* AlC$_{4}$Ti$_{8}$ in I4/m: r2SCAN meta-GGA root mean square atomic displacement (Ti, ∥ c, 298 K) 0.059 angstrom, rms vibrational amplitude of titanium in a direction perpendicular to c at 298 K 0.064 angstrom, root mean square atomic displacement (Al, ∥ c, 298 K) 0.084 angstrom, rms vibrational amplitude of aluminum in a direction perpendicular to c at 298 K 0.089 angstrom, root mean square atomic displacement (C, ∥ c, 298 K) 0.061 angstrom, rms vibrational amplitude of carbon in a direction perpendicular to c at 298 K 0.068 angstrom
* AsBiCoO$_{5}$ in P$\bar{1}$: r2SCAN+U Bi a-axis RMS displacement at 298 K 0.087 angstrom, b-axis RMS displacement of Bi at 298 K 0.074 angstrom, root mean square atomic displacement (Bi, ∥ c, 298 K) 0.089 angstrom, Co a-axis RMS displacement at 298 K 0.080 angstrom, b-axis RMS displacement of Co at 298 K 0.099 angstrom, root mean square atomic displacement (Co, ∥ c, 298 K) 0.089 angstrom
* HfMgN$_{2}$ in I4$_{1}$/amd: r2SCAN meta-GGA root mean square atomic displacement (Mg, ∥ c, 298 K) 0.087 angstrom, rms vibrational amplitude of magnesium in a direction perpendicular to c at 298 K 0.063 angstrom, root mean square atomic displacement (Hf, ∥ c, 298 K) 0.053 angstrom, rms vibrational amplitude of hafnium in a direction perpendicular to c at 298 K 0.055 angstrom, root mean square atomic displacement (N, ∥ c, 298 K) 0.062 angstrom, rms vibrational amplitude of nitrogen in a direction perpendicular to c at 298 K 0.060 angstrom
* FLiBe in R$\bar{3}$: r2SCAN meta-GGA root mean square atomic displacement (Li, ∥ c, 298 K) 0.119 angstrom, rms vibrational amplitude of lithium in a direction perpendicular to c at 298 K 0.131 angstrom, root mean square atomic displacement (Be, ∥ c, 298 K) 0.101 angstrom, rms vibrational amplitude of beryllium in a direction perpendicular to c at 298 K 0.112 angstrom, root mean square atomic displacement (F, ∥ c, 298 K) 0.118 angstrom, rms vibrational amplitude of fluorine in a direction perpendicular to c at 298 K 0.133 angstrom
* As$_{2}$CoO$_{7}$Sr in P2$_{1}$/c: r2SCAN+U As a-axis RMS displacement at 298 K 0.074 angstrom, b-axis RMS displacement of As at 298 K 0.079 angstrom, root mean square atomic displacement (As, ∥ c, 298 K) 0.076 angstrom, O a-axis RMS displacement at 298 K 0.102 angstrom, b-axis RMS displacement of O at 298 K 0.102 angstrom, root mean square atomic displacement (O, ∥ c, 298 K) 0.100 angstrom
* KLi$_{6}$O$_{6}$Ta in R$\bar{3}$m: r2SCAN meta-GGA root mean square atomic displacement (O, ∥ c, 298 K) 0.077 angstrom, rms vibrational amplitude of oxygen in a direction perpendicular to c at 298 K 0.081 angstrom
* CSiV$_{3}$ in Cmcm: r2SCAN meta-GGA C a-axis RMS displacement at 298 K 0.060 angstrom, b-axis RMS displacement of C at 298 K 0.062 angstrom, root mean square atomic displacement (C, ∥ c, 298 K) 0.061 angstrom
* Ba3Sr3Bi2N2 in P63/mmc: r2SCAN+rVV10 root mean square atomic displacement (Ba, ∥ c, 298 K) 0.124 angstrom, rms vibrational amplitude of barium in a direction perpendicular to c at 298 K 0.106 angstrom, root mean square atomic displacement (Sr, ∥ c, 298 K) 0.133 angstrom, rms vibrational amplitude of strontium in a direction perpendicular to c at 298 K 0.139 angstrom, root mean square atomic displacement (Bi, ∥ c, 298 K) 0.115 angstrom, rms vibrational amplitude of bismuth in a direction perpendicular to c at 298 K 0.106 angstrom